Calculated properties

## W substituting for Al at the Σ5 (210)[001] symmetric tilt grain boundary in CsCl-type RuAl, substituting on the most open Al site, one solute atom per 1.19 nm²
r2SCAN results
remark: not checked against measurements
segregation energy from a substitutional site in bulk RuAl (negative if bound): 0.17 eV

## Ni in place of Al at the RuAl(110) / 3C-SiC(111) (Si-terminated) coincidence interface, substituting on the most open Al site, one solute atom per 1.64 nm², matched at 13:20 surface cells, rotated by 16.1°, SiC strained by 0.8% and -1.3%
r2SCAN results
remark: not checked against measurements; an idealized interface, with no sites tried inside the SiC
segregation energy from a substitutional site in bulk RuAl (negative if bound): -0.12 eV

## Al substituting for Ru at the RuAl(110)/Ta-terminated WC-type TaN(0001) coincidence interface, one antisite atom per 1.51 nm², matched at 6:10 surface cells, rotated by 24.7°, TaN strained by 1.6% and -0.5%
PBEsol results
remark: not checked against measurements; an idealized interface, with no sites tried inside the TaN
segregation energy from a substitutional site in bulk RuAl (negative if bound) (most stable site): 0.11 eV